single Cu adatom at a close-packed step on Cu(100) with Sn in every other edge site | transition-state theory on r2SCAN+rVV10 (remark: this method missed its lab check on barriers; the adatom is metastable, as it's lower once it enters or rearranges the surface; the added element's arrangement is assumed) | step-edge diffusion hop rate per path along the lower side of the step at 25 °C: 280000 s⁻¹ | step-edge diffusion hop rate per path along the lower side of the step at 100 °C: 7.4e+06 s⁻¹ | step-edge diffusion hop rate per path along the lower side of the step at 250 °C: 3.1e+08 s⁻¹ | step-edge diffusion hop rate per path along the lower side of the step at 400 °C: 2.4e+09 s⁻¹